First-principles data

compound	system	theory	remark	result
Si(100)-p(2×2) + 5.1 Cl/nm², adsorbed on the bare buckled-dimer surface	1.18 nm² cell	r2SCAN+rVV10	this method missed its lab check on level shifts	Ev of the slab relative to E_vac -6.00 eV; slab EC relative to the vacuum level -4.99 eV
amorphous SiO2 surface with a coverage of 4.1 OH/nm²	etch step (*O)SiF3 + NH3(g) → *OH + SiF3(NH2)(g) (NH3 breaking the last Si-O back bond; once the site has reacted with 2 HF), at the Si that starts bonded to F at 1.56, F at 1.57, F at 1.57 and O at 1.60 Å, whose 1.60 Å bond breaks, 1.45 nm² cell	r2SCAN+rVV10	one patch of a glass that a learned potential made; one site of one small amorphous model; the surface is metastable, as it has a lower form	vacuum-referenced highest occupied eigenvalue of the slab prior to the step -8.19 eV; vacuum-referenced lowest unoccupied eigenvalue of the slab prior to the step -1.76 eV; change Δp in the outward component of the cell's electric dipole moment from the starting surface to the activated complex 0.13 e Å
amorphous Si3N4 with F and NH surface densities of 4.3 and 4.3 nm⁻², respectively	etch step (*N)SiF3 + HF(g) + NH3(g) → *NH + NH3(g) + SiF4(g) (HF breaking the last Si-N back bond, with NH3 as the proton's relay; once the site has reacted with 2 HF), at the Si that starts bonded to F at 1.57, F at 1.58, F at 1.58 and N at 1.67 Å, whose 1.67 Å bond breaks, 1.16 nm² cell	r2SCAN+rVV10	its edge-sharing tetrahedra may be unusually reactive; one patch of a glass that a learned potential made; one site of one small amorphous model; the surface is metastable, as it has a lower form	vacuum-aligned highest occupied level of the product slab, free of gaseous products -5.73 eV; E_LUMO of the reacted slab (E_vac = 0, any gas product removed) -1.52 eV; outward surface dipole change per cell from before to after the step, with any gas-phase product removed 0.30 e Å